Computed values

Crystal	Space group	Functional	Electronic density of states near the Fermi level (within about 0.4 eV) [states/eV per atom]	Spin polarisation of the electronic states near the Fermi level [%]	Largest single-site spin moment (m_max) [Bohr magnetons]
TiZrCoSi2	No. 22	N12	0.921	12.98	0.537